Simulation summary

Within rev-vdW-DF2, CHCHCHC(CH)CHC on I/Rh(111) at an I precoverage of 3.0 atoms/nm² (periodic surface cell of 1.01 square nanometres) is found to have a shortest C–Rh bond length between adsorbate and surface of 1.94 Å and a maximum C–C bond distance in the adsorbate of 1.49 Å.

Within rev-vdW-DF2, Ta(CH₃O)₃(NH₃) adsorbed on the nitrogen-terminated (101̄1) face of epsilon-phase TaN is found to have a net charge of the adsorbed species by Bader analysis of -0.34 e, a ΔΦ_ads at an area of 1.12 nm² per adsorbate of -1.55 eV and a highest harmonic vibrational frequency of the adsorbate of 3428 1/cm.

Within LAK on r²SCAN geometries, a Ga atom (bonded to 4 O; 3.69 Å from the defect) at an O vacancy (charge 0; the missing O was bonded to 3 In and 1 Ga; nearest metals In at 1.5 Å, In at 2.1 Å, Ga at 2.5 Å, In at 2.8 Å and Ga at 3.5 Å) in InGaZnO₄ in the amorphous phase (remark: such values missed their lab check; a learned potential made the glass) is found to have a nuclear quadrupole coupling constant C_Q of ⁷¹Ga of -12.4 MHz.

Within r²SCAN+rVV10//rev-vdW-DF2, the H dissociation step SiHN(C(CH₃)(NCH(CH₃)₂))(CH(CH₃)₂)(ad) → SiN(C(CH₃)(NCH(CH₃)₂))(CH(CH₃)₂)(ad) + H(ad) on the Ni/Si-terminated NiSi(111) slab (remark: the same calculation in rev-vdW-DF2 missed its lab check; the surface itself rearranges) is found to have an activation barrier relative to the adsorbed reactant of 0.04 eV.

A Ga atom (bonded to 4 O; 2.71 Å from the defect) at interstitial H (charge -1; as H on metal; nearest metals Zn at 1.7 Å, In at 2.0 Å, Ga at 2.7 Å, In at 3.2 Å and In at 3.3 Å) in amorphous oxide with a metal composition of In:Ga:Zn = 2:1:1 was studied in r2SCAN (remark: not checked against measurements; a learned potential made the glass; usually not the lowest form at this charge; without the cell's charged background, about 0.2 eV higher per unit of positive charge; with the core hole its sign may differ), where its initial-state gallium 1s core-electron binding energy minus its mean value in the film without defects equals 0.28 eV and its initial-state Ga 1s core-level binding energy shift relative to the same atom in the defect-free structure equals 0.04 eV.

the gas-phase dissociation SiH2=NH → SiH2 + NH (parent molecule: silanimine) was studied in B2GP-PLYP-D3(BJ)//ωB97X-D3(BJ) (remark: not checked against measurements), where its D_0 equals 4.67 eV.

Within transition-state theory on rev-vdW-DF2//r²SCAN+rVV10, the reaction OctPO3H2 → C8H18O3P* + H* (by C-H scission; OctPO3H2 = octylphosphonic acid) on bare copper(111) (cell footprint 1.48 nm², gas pressure set to 10 Pa) (remark: this method missed its lab check on sticking probabilities; assumes that the H is carried off; crowded by its periodic images; with estimated vibrations) is found to have a log10 of the site-normalized net reaction rate in s⁻¹ at 150 °C, with competing channels neglected of -4.7, a log10 of the site-normalized net reaction rate in s⁻¹ at 250 °C, with competing channels neglected of -3.6, a log10 of the site-normalized net reaction rate in s⁻¹ at 350 °C, with competing channels neglected of -3.4 and a log10 of the site-normalized net reaction rate in s⁻¹ at 450 °C, with competing channels neglected of -3.3.

Within HISS, O vacancy with added N near the amorphous Al₂O₃/amorphous InGaZnO₄ interface (2.0 Å into the a-Al₂O₃ from interface 2) (remark: one site in one model; its depth differs with its charge; not checked against measurements) is found to have a binding energy of N relative to a free N atom (positive if bound), charge state +1 before and after binding of 4.48 eV.

an isolated GaN(0001) slab of 2 cation planes built from the P6_3mc wurtzite phase (2×2 lateral supercell (A = 35 Å²), F⁻ anions added on the positive polar face and H⁺ cations on the negative one, 3 per face) was studied in r²SCAN+rVV10 (remark: not checked against measurements), where its specific surface energy (mean of both faces, relative to the crystal and free HF at 0 K) equals 0.21 J/m2 and its E − E(bulk P63mc wurtzite + free HF) at 0 K equals 113.4 meV per cation.

Within scalar-relativistic r²SCAN, an isolated pair of neutral Cu and La atoms (lowest electronic state found, classical scattering by the repulsive part of the potential, Cu striking La at rest, by laboratory energy) (remark: not checked against measurements) is found to have a nuclear stopping cross section per target atom at a projectile energy of 146 eV of 267 eV Å², a nuclear stopping cross section per target atom at a projectile energy of 437 eV of 519 eV Å², a nuclear stopping cross section per target atom at a projectile energy of 1457 eV of 995 eV Å² and a nuclear stopping cross section per target atom at a projectile energy of 4372 eV of 1590 eV Å².

Within r²SCAN ΔSCF on r²SCAN+rVV10 geometries, a Cl atom (bonded to In of the surface) of the adsorbed product of the step HfCl4 → HfCl3* + Cl* on bare InP(110) (coverage 0.68 per nm²) (remark: its lab check passed, but had no case like this; the product may have lower forms) is found to have a Cl 2p3/2 binding energy (referenced to the vacuum level of the adsorbate-free surface, calibrated to one measured line) of 202.56 eV.

Interstitial nitrogen (Nᵢ) diffusion in cubic RhAl (rhodium aluminide) [Pm3̄m] was studied in RPBE on rescaled r²SCAN geometries (remark: not checked against measurements), where its migration barrier for 3D diffusion without ZPE correction equals 0.12 eV and its 3D diffusion barrier with r2SCAN zero-point correction equals 0.11 eV.

Within RPBE//rev-vdW-DF2, the surface reaction CHNH₂_ads → CHNH_ads + H_ads on HfN(100), Hf/N termination is found to have an activation barrier relative to the adsorbed reactant of 0.50 eV.

Within unimolecular rate theory on ωB97M(2)//PBE0-D3(BJ), gaseous Al(C2H5)2(EtCp) (10 Pa diluted in 100 Pa N₂) (remark: the same calculation in ωB97M-V missed its lab check on main-group rates) is found to have a base-10 logarithm of the total one-step unimolecular dissociation rate in s⁻¹ at 100 °C of -10.8, a base-10 logarithm of the total one-step unimolecular dissociation rate in s⁻¹ at 200 °C of -5.7, a base-10 logarithm of the total one-step unimolecular dissociation rate in s⁻¹ at 300 °C of -2.4, a base-10 logarithm of the total one-step unimolecular dissociation rate in s⁻¹ at 400 °C of 0.0 and a temperature at which the overall one-step unimolecular dissociation rate reaches 0.01 s⁻¹ of 315 °C.

Within r²SCAN ΔSCF on r²SCAN+rVV10 geometries, an O atom (in CHCl3MoO2; bonded to C and Mo; accepting an H bond from O; one of 2 alike) of the adsorbed product of the step O-MoCl4* + HCOOH → O-MoCl3(O2CH)* + HCl (earlier: MoCl5 binds at O-H and loses Cl as HCl) on (101)-oriented α-cristobalite SiO₂ with a single-silanol surface concentration of 4.9 × 10¹⁴ cm⁻² (coverage = 0.61/nm2) (remark: not checked against measurements; the product may have lower forms) is found to have an O 1s binding energy shift relative to O bonded to C in gas-phase HCOOH of -0.07 eV, an O 1s initial-state shift vs. C-bound O in HCOOH(g) of 1.83 eV and an O 1s BE shift due to final-state effects, referenced to O bound to C in HCOOH vapor of -1.90 eV.

A Ga atom (bonded to 4 O; 3.75 Å from the defect) at interstitial H (charge -1; as a hydroxyl; nearest metals Zn at 2.4 Å, Zn at 2.5 Å, Zn at 2.6 Å, In at 2.8 Å and Zn at 3.1 Å) in amorphous oxide with a metal composition of In:Ga:Zn = 1:1:2 was studied in LAK on r²SCAN geometries (remark: such values missed their lab check; a learned potential made the glass; it may ionize in a larger cell; metals trap two of the electrons, and in HSE06 such forms are almost never as stable as charge +1), where its nuclear quadrupole coupling constant C_Q of ⁷¹Ga equals -17.5 MHz.

Within HSE06-D3(BJ)//r²SCAN+rVV10, the reaction Cl* + H* → HCl(g) (recombinative desorption) at the two atoms of one dimer (Si-Cl and Si-H) on otherwise clean 2×1-reconstructed Si(001) under an in-plane strain of −3.0% (2.22 nm² simulation cell) (remark: not checked against measurements) is found to have a reaction energy with products at infinite separation of 2.79 eV.

Within HSE06, Y on Hf's site in HfZrO4 [Cmmm] (remark: a lower state may be missing; a charge may not be stable; not checked against measurements) is found to have a FWHM at 300 K of the luminescence from electron capture by a centre of charge 0 of 0.72 eV.

Within PBEsol + Boltzmann transport with a constant mean free path, orthorhombic NaHg [Cmcm] (r²SCAN meta-GGA geometry, axes labelled b, a, c from longest to shortest) (remark: the same calculation in r2SCAN missed its lab check; so anisotropic that a polycrystal's value can lie far from the mean) is found to have an ordinary RH at 295 K (H ∥ a, low-field limit, negative if electron-like) of -4.90 ×10⁻¹⁰ m³/C, an ordinary Hall coefficient for B ∥ b and ωcτ ≪ 1 at 295 K (RH < 0 for electrons) of -3.23 ×10⁻¹⁰ m³/C, a normal Hall coefficient at 295 K in a weak magnetic field parallel to c (negative for n-type conduction) of -4.48 ×10⁻¹⁰ m³/C and a 295 K ordinary Hall coeff. (low field, avg. over directions, − for electrons, + for holes) of -4.20 ×10⁻¹⁰ m³/C.

Within RPBE//r²SCAN+rVV10, the reaction HCl(g) → Cl(surface) + 1/2 H2(g) on clean Mo(110) surface after uptake of 10.7 Cl atoms/nm² (in-plane supercell area: 0.84 nm2) (remark: r2SCAN+rVV10 missed its lab check) is found to have a mean differential reaction energy over the range from zero to this coverage of -1.02 eV.

the gas-phase dissociative ionization e⁻ + CoI2 → CoI⁺ + I + 2 e⁻ was studied in ωB97M-V//ωB97X-D3(BJ) (remark: not checked against measurements; includes a large, rough spin-orbit shift), where its Eth (thermochemical, 0 K) equals 11.13 eV.

An In atom (neighbours O at 2.07, 2.10, 2.15, 2.15 and 2.23 Å; nearest metal Zn at 2.94 Å; 2.32 Å from the defect) at an O vacancy (charge +2; the missing O was bonded to 3 In and 1 Ga; nearest metals In at 2.3 Å, In at 2.3 Å, Ga at 2.5 Å, In at 2.6 Å and In at 3.4 Å) in amorphous oxide with a metal composition of In:Ga:Zn = 5:1:3 was studied in LAK on r²SCAN geometries (remark: such values missed their lab check, which had only other elements; a learned potential made the glass), where its ¹¹⁵In nuclear quadrupole coupling constant (C_Q) equals 316 MHz and its η (EFG) equals 0.85.

Within binary-encounter-Bethe (BEB) theory on Hartree-Fock orbitals with an ωB97M-V threshold, gaseous BMe2(NCO) (name: (isocyanato)dimethylborane) (remark: not checked against measurements) is found to have a maximum total EI cross section of 11.3 Å² and an E(σ_max) for electron-impact ionization of 82 eV.

Within LDA, polar orthorhombic (Pca21) ZrO2 with Ge on 6.25% of the cation sites (clamped to the polar phase's (111) plane at -2% biaxial strain, in its own lowest orientation, one quasi-random Zr30Ge2O64 cell) (remark: not checked against measurements) is found to have a shortest lattice parameter of the pseudocubic cell of 4.963 Å, an intermediate pseudo-cubic cell parameter of 4.978 Å and a max(apc, bpc, cpc) of 5.192 Å.